formula; space group; case; method; theoretical bandgap [eV]
C₁₁H₁₂FIN₄O₃; P1; at 0.5 GPa; HSE12s+SOC; 3.8
Rb2LiAlH6; Fm-3m; -; HSE; 3.3
Ni₃Co₄Ir; C2/m; -; GGA-PBEsol; 0.0
C10H12N2Se4; P-1; -; DD-r2SCANH; 4.4